Formula, Space group, Case, Theory, Remark, Highest-frequency Γ mode without LO–TO splitting [1/cm]
TiAu2Ag6, C2/m, -, MACE-MPA-0 (machine-learned potential), without LO-TO splitting, 171
CsRbPtCl4Br2, I-4m2, -, HSEsol, without LO-TO splitting, 345
I3F, Cmc21, -, PET-MAD-S 1.6+D3(BJ) (machine-learned potential), without LO-TO splitting, 405
SrAg2Te2, P-3m1, -, MACE-MPA-0 (machine-learned potential), without LO-TO splitting, 116
Cs2Na2HfS4, C222, -, PBEsol, without LO-TO splitting, 369
ZrPdGe, P63mc, -, HSE06, without LO-TO splitting, 233
CaMgCu2P2, P-3m1, -, MACE-MPA-0 (machine-learned potential), without LO-TO splitting, 296
PbCu3Te2Se2, Fmm2, -, SevenNet-l3i5 (machine-learned potential), without LO-TO splitting, 203
AlW4Mo5, P4/mmm, -, MACE-MPA-0 (machine-learned potential), without LO-TO splitting, 273
NaBeAs, P4/nmm, -, SevenNet-0 (machine-learned potential), without LO-TO splitting, 478
ZrCu4Cd, F-43m, -, PBEsol, without LO-TO splitting, 319
NdNi4Sn, Cmmm, -, SevenNet-l3i5 (machine-learned potential), without LO-TO splitting, 280
Ti7Cu, I4/mmm, -, PET-OMat-S (machine-learned potential), without LO-TO splitting, 246
Pb3HgSe4, P4/mmm, -, GFN1-xTB (tight binding), without LO-TO splitting, 185
Zn3BN3, P4/mmm, -, SevenNet-l3i5 (machine-learned potential), without LO-TO splitting, 1612
Ga6NPAs4, Pm, -, MACE-MPA-0 (machine-learned potential), without LO-TO splitting, 457
Lu2NBi, P4/nmm, -, PBEsol, without LO-TO splitting, 522
Co2Al2Si, P-3m1, -, HSE06, without LO-TO splitting, 394
TlUF6, R-3, -, r2SCAN, doubtful; without LO-TO splitting, 590
Hf2Rh2GaAl, P-6m2, -, MACE-MPA-0 (machine-learned potential), without LO-TO splitting, 337
WMoIr2Ni4, Amm2, -, PET-OMat-S (machine-learned potential), without LO-TO splitting, 242
Nb2W2CN2, Imm2, -, SevenNet-0 (machine-learned potential), without LO-TO splitting, 581
K2Na2PoSe, P4/nmm, -, HSE06, without LO-TO splitting, 205
InAlP2, P-4m2, +3% uniaxial strain parallel to [001], PBEsol, without LO-TO splitting, 405